Computed values

optB88-vdW//rev-vdW-DF2 predicts that the reaction AlHI2* → AlI2* + H* on Al/Co-terminated CoAl(110) (remark: the same calculation in rev-vdW-DF2 missed its lab check; an adsorbate has partly split; only an estimate, as no saddle converged) has an activation energy from the adsorbed reactant of 0.26 eV.